clean (0001) surface of ruthenium, tetrakis(dimethylamido)hafnium adsorbed on a full inhibitor layer of octylphosphonic acid (bound by OctPO3H2 → PC8H18O3* + ½ H2; 5.7 per nm²), less one molecule per cell,, lateral cell area: 1.57 nm²
functional: r2SCAN+rVV10
remark: not checked against measurements; the reference layer relaxed to a lower form
energy of molecular adsorption, with negative values meaning bound: -0.74 eV

amorphous HfO2 with 6.7 OH per nm², (cyclopentadienyl)tris(dimethylamido)hafnium adsorbed on a full inhibitor layer of 1-hexyne (bound by BuCCH + OH* → C6H9* + H2O; 5.0 per nm²), 1.19 nm² cell
functional: rev-vdW-DF2//r2SCAN+rVV10
remark: not checked against measurements; one patch of a glass that a learned potential made
energy of molecular adsorption, with negative values meaning bound: -0.75 eV

clean TiN(100), tris(cyclopentadienyl)lanthanum adsorbed, lateral cell area: 1.16 nm²
functional: rev-vdW-DF2//r2SCAN+rVV10
remark: not checked against measurements
energy of molecular adsorption, with negative values meaning bound: -1.02 eV

amorphous SiO2 with 4.1 OH/nm², bis(ethylcyclopentadienyl)ruthenium adsorbed on a full inhibitor layer of phenol (bound by phenol + OH* → C6H5O* + H2O; 4.1 per nm²), lateral cell area: 1.45 nm²
functional: optB88-vdW//r2SCAN+rVV10
remark: not checked against measurements; one patch of a glass that a learned potential made; the slab has a lower form
energy of molecular adsorption, with negative values meaning bound: -1.16 eV

Si(100)-(2×1), with one H on each dimer atom, carrying the product of Mo(PhEt)2 → Mo(PhEt)* + PhEt (with further changes of bonds), H2 adsorbed, lateral cell area: 1.18 nm²
functional: rev-vdW-DF2//r2SCAN+rVV10
remark: not checked against measurements; the precursor's own reaction is doubtful
energy of molecular adsorption, with negative values meaning bound: -0.07 eV

clean (110) surface of tantalum, HfCl4 adsorbed on a full inhibitor layer of aniline (bound by aniline → C6H6N* + ½ H2; 2.4 per nm²), lateral cell area: 1.23 nm²
functional: rev-vdW-DF2//r2SCAN+rVV10
remark: not checked against measurements
energy of molecular adsorption, with negative values meaning bound: -0.78 eV

amorphous Al2O3 with 7.2 OH per nm², carrying the product of O-H* + RuCpEt(CO)2 → O-RuEt(CO)2* + CpH, H2 adsorbed, lateral cell area: 1.11 nm²
functional: r2SCAN+rVV10
remark: not checked against measurements; one patch of a glass that a learned potential made; the precursor's own reaction is doubtful; the slab has a lower form
energy of molecular adsorption, with negative values meaning bound: -0.05 eV

clean (110) surface of tungsten, SiH2I2 adsorbed on a full inhibitor layer of butanethiol (bound by BuSH → C4H9S* + ½ H2; 6.1 per nm²), lateral cell area: 1.48 nm²
functional: optB88-vdW//r2SCAN+rVV10
remark: not checked against measurements
energy of molecular adsorption, with negative values meaning bound: -0.41 eV